Simulation summary

Calculations on Sc2In2As3F3 (C2) (on the lattice of Sc2In2P3F3) with r²SCAN yield a mean distance to the nearest neighbour of 2.288 Å and a mean distance from the As site to its 4 nearest neighbours of 2.619 Å.
Calculations on cubic Mo$_2$ZnO$_4$ (Fd$\bar{3}$m, cubic) (uniaxially strained by +1.5% along [110], zero transverse strain) with r²SCAN yield a mean distance to the nearest neighbour of 1.960 Å, a shortest distance from O to its first shell of neighbours of 1.893 Å and a longest distance from O to its first shell of neighbours of 2.124 Å.